Computed values

monoclinic zirconium(IV) oxide [P2_1/c, #14], complex formed by germanium on the zirconium site and scandium on the zirconium site (GeZr–ScZr), charge 0, spin 1/2, about C1 symmetry, nucleus: Zr with 7 O at 2.04 to 2.29 Å, 6.73 Å from the atom with the most spin | r2SCAN on HSE06 geometries (remark: a lower, rearranged state exists; the isotropic part lacks core polarization; in a test radical the isotropic part was over 25% off the all-electron value) | axial hyperfine parameter b of ⁹¹Zr (defined by A∥ = a + 2b): -0.30 MHz
ordered Hf0.5Zr0.5O2 [Pc, #7], complex formed by lanthanum on the hafnium site and a missing oxygen atom (LaHf–VO), polar orthorhombic phase, Hf and Zr in alternate (001) planes, charge 0, spin 1/2, on the O site with 2 Hf and 1 Zr at a mean 2.11 Å, about C1 symmetry, nucleus: Zr with 6 O at 2.04 to 2.23 Å, with the most spin | HSE06 (remark: the isotropic part lacks core polarization) | axial hyperfine parameter b of ⁹¹Zr (defined by A∥ = a + 2b): -14.8 MHz